| compound | symmetry | case | theory | remark | result |
|---|---|---|---|---|---|
| GeNbSe4 | P21, No. 4 | - | r2SCAN+rVV10 | - | net moment 0.00 μB per atom |
| Na3Ag3W2O6F6 | R-3, No. 148 | Nb_W, host decomposition products as atomic reservoirs | r2SCAN with HSE06 band edges | further charges may be stable | formation energy with Fermi level in mid gap 0.50 eV |
| Sc4CuAu2Zn | R-3m, No. 166 | 197Au Mössbauer spectrum | r²SCAN | - | quadrupole splitting (Au) 0.03 mm/s; field gradient Vzz (Au) 0.32 ×10²¹ V/m²; field gradient's asymmetry (Au) 0.00 |
| GaN/a-Ti0.7La0.3O1.85 interface | - | - | r²SCAN | a learned potential made the glass | insulator density 4.310 g/cm³; insulator's optical permittivity 4.417 |